First-principles data

hexagonal La2PtSe (P63/mmc, no. 194), (11-20)-oriented surface, 8.2 Å film; vdW-DF2 (remark: doubtful: it includes the strain energy of another functional's geometry); surface energy 0.83 J/m2
orthorhombic In2Pd (Fddd, no. 70), (010)-oriented surface, 12.3 Å film; r2SCAN; surface energy 0.80 J/m2
monoclinic AgAl5Co2Cu2 (Cm, no. 8), (010)-oriented surface, 8.0 Å film; PET-OMat-S (machine-learned potential); surface energy 1.41 J/m2
tetragonal CuMg4Zn (I422, no. 97), (100)-oriented surface, 16.4 Å film; PET-MAD-S 1.6 (machine-learned potential); surface energy 1.09 J/m2
Ti8Ta (I4/mmm), (110) surface, 6.1 Å film; r²SCAN+D3(BJ)-ATM; surface energy 1.97 J/m2
tetragonal AuGeLaZn2 (I4mm, no. 107), (100)-oriented surface, 8.5 Å film; TM (remark: doubtful: it includes the strain energy of another functional's geometry); surface energy 1.35 J/m2
orthorhombic Cd2MgS5Zn2 (Imm2, no. 44), (010)-oriented surface, 7.9 Å film; PET-OMAD-S (machine-learned potential); surface energy 0.47 J/m2
alpha-CTa2 (P-3m1), (11-20) surface, 4.6 Å film; PET-MAD-S 1.6 (machine-learned potential); surface energy 3.75 J/m2
ZrCoSi (P21/m), (010) surface, 5.7 Å film; SG4 (remark: doubtful: it includes the strain energy of another functional's geometry); surface energy 2.73 J/m2
hexagonal Ag6CaLa2 (P6/mmm, no. 191), (10-10)-oriented surface, 21.4 Å film; mBEEF (remark: doubtful: it includes the strain energy of another functional's geometry); surface energy 0.83 J/m2
tetragonal Ag4Sn (I4/m, no. 87), (110)-oriented surface, 13.8 Å film; HSE06 (remark: doubtful: it includes the strain energy of another functional's geometry); surface energy 0.86 J/m2
WRh (P4/mmm), (110) surface, 11.6 Å film; WC (remark: doubtful: it includes the strain energy of another functional's geometry); surface energy 3.52 J/m2
tetragonal PtRh8 (I4/mmm, no. 139), (100)-oriented surface, 8.1 Å film; r2SCAN; surface energy 2.60 J/m2
monoclinic ordered Mg0.25Zn0.75S (Cm, no. 8), (010)-oriented surface, 3.8 Å film; SG4 (remark: doubtful: it includes the strain energy of another functional's geometry); surface energy 0.38 J/m2
BaMg3La2 (P4/mmm), (101) surface, 11.4 Å film; PBEsol; surface energy 0.82 J/m2
orthorhombic I5InTl4 (Immm, no. 71), (010)-oriented surface, 10.3 Å film; PET-OMAD-S (machine-learned potential); surface energy 0.09 J/m2